A substitutional La impurity at the Zr site complexed with a substitutional Ga impurity at the Hf site in HfZrO₄ in Pc (polar orthorhombic phase, Hf and Zr in alternate (001) planes, charge -1, spin 1/2, about C1 symmetry, nucleus: Zr with 7 O at 2.05 to 2.30 Å, 2.15 Å from the atom with the most spin) was studied in r2SCAN on HSE06 geometries (remark: this charge is never the stable one; the isotropic part lacks core polarization; in a test radical the isotropic part was over 25% off the all-electron value), where its ⁹¹Zr anisotropic hyperfine coupling constant b (A∥ = a + 2b) equals -0.38 MHz.